formula, space group, case, functional, remark, isotropic component of the aluminum-27 hyperfine interaction [MHz], ²⁷Al anisotropic hyperfine constant b (A∥ = a + 2b) [MHz]
wurtzite aluminum nitride, "P6_3mc, no. 186", "Na_Al defect, charge 0, spin 1, about Cs symmetry, nucleus: Al with 4 N at 1.87 to 1.89 Å, 1.89 Å from the atom with the most spin, mean of 2 alike", PBEsol on HSE06 geometries, the isotropic part lacks core polarization, -10.3, 0.35
alpha-aluminum oxide, "R-3c, no. 167", "Y_Al-C_O pair, charge -1, spin 1/2, about C1 symmetry, nucleus: Al with 5 O at 1.88 to 2.09 Å and 1 C at 1.96 Å, 1.96 Å from the atom with the most spin", PBEsol on HSE06 geometries, the isotropic part lacks core polarization, -18.9, 2.16